Computed values

Zr$_{10}$CrSb$_{4}$As [#97] by r2SCAN -> elastic constant (C11) 223 GPa, elastic constant (C12) 87.5 GPa, elastic constant (C13) 62.6 GPa, elastic constant (C33) 188 GPa, elastic constant (C44) 44.4 GPa, elastic constant (C66) 80.7 GPa
BaSr$_{2}$MgSe$_{4}$ (barium strontium magnesium selenide) [#63] by r2SCAN+rVV10 -> elastic constant (C11) 84.4 GPa, elastic constant (C12) 31.8 GPa, elastic constant (C13) 22.5 GPa, elastic constant (C22) 69.5 GPa, elastic constant (C23) 26.1 GPa, elastic constant (C33) 68.3 GPa
YMgGa$_{2}$ intermetallic [#123] by r2SCAN -> elastic constant (C11) 125 GPa, elastic constant (C12) 20.0 GPa, elastic constant (C13) 42.4 GPa, elastic constant (C33) 140 GPa, elastic constant (C44) 58.3 GPa, elastic constant (C66) 59.2 GPa
KPdF6 [R-3m] by r2SCAN -> elastic constant (C11) 46.9 GPa, elastic constant (C12) 20.8 GPa, elastic constant (C13) 10.8 GPa, elastic constant (C33) 48.0 GPa, elastic constant (C44) 7.5 GPa, elastic constant (C14) -1.7 GPa
ThIrSi3 [I4mm] by r2SCAN -> elastic constant (C11) 218 GPa, elastic constant (C12) 109 GPa, elastic constant (C13) 107 GPa, elastic constant (C33) 246 GPa, elastic constant (C44) 68.9 GPa, elastic constant (C66) 73.8 GPa
SmRh$_{3}$C (samarium rhodium carbide) [#221] by r2SCAN -> elastic constant (C11) 308 GPa, elastic constant (C12) 158 GPa, elastic constant (C44) 75.7 GPa
V$_{4}$O$_{3}$F$_{9}$ [#1] by r2SCAN+U -> elastic constant (C11) 77.1 GPa, elastic constant (C12) 2.7 GPa, elastic constant (C13) -8.7 GPa, elastic constant (C22) 131 GPa, elastic constant (C23) 33.8 GPa, elastic constant (C33) 63.3 GPa
Co$_{3}$Ni intermetallic [#139] by r2SCAN -> elastic constant (C11) 278 GPa, elastic constant (C12) 185 GPa, elastic constant (C13) 181 GPa, elastic constant (C33) 303 GPa, elastic constant (C44) 160 GPa, elastic constant (C66) 164 GPa
Mg3RhZn [Pmmn] by r2SCAN -> elastic constant (C11) 121 GPa, elastic constant (C12) 37.1 GPa, elastic constant (C13) 59.9 GPa, elastic constant (C22) 84.8 GPa, elastic constant (C23) 48.7 GPa, elastic constant (C33) 115 GPa
Cu$_{2}$PSe$_{3}$ [#44] by r2SCAN -> elastic constant (C44) 41.2 GPa, elastic constant (C55) 26.3 GPa, elastic constant (C66) 21.6 GPa
La$_{3}$Pt$_{2}$Sn$_{4}$ intermetallic [#12] by r2SCAN -> elastic constant (C46) 6.8 GPa
brannerite-type MgV$_{2}$O$_{6}$ by r2SCAN -> elastic constant (C44) 59.6 GPa, elastic constant (C55) 50.5 GPa, elastic constant (C66) 55.8 GPa, elastic constant (C15) -13.9 GPa, elastic constant (C25) -41.4 GPa, elastic constant (C35) -49.1 GPa
TaAl$_{2}$ intermetallic [#62] by r2SCAN -> elastic constant (C44) 108 GPa, elastic constant (C55) 85.7 GPa, elastic constant (C66) 125 GPa
CsOH·3H2O [P21/c] by r2SCAN+rVV10 -> elastic constant (C46) 1.3 GPa
Ba$_{2}$PtAu$_{2}$ intermetallic [#12] by r2SCAN -> elastic constant (C11) 67.3 GPa, elastic constant (C12) 38.5 GPa, elastic constant (C13) 33.3 GPa, elastic constant (C22) 67.9 GPa, elastic constant (C23) 38.1 GPa, elastic constant (C33) 60.3 GPa
Zr$_{2}$GaSi (zirconium gallium silicide) [#38] by r2SCAN -> elastic constant (C11) 244 GPa, elastic constant (C12) 103 GPa, elastic constant (C13) 55.5 GPa, elastic constant (C22) 207 GPa, elastic constant (C23) 71.3 GPa, elastic constant (C33) 307 GPa